DFT results

[r2SCAN+rVV10] monoclinic Sr2Pd3Sb2 in No. 14: formation energy = -0.8 eV/atom
[r2SCAN+U] triclinic V2(HPO4)3(PO4) in No. 1: formation energy = -2.1 eV/atom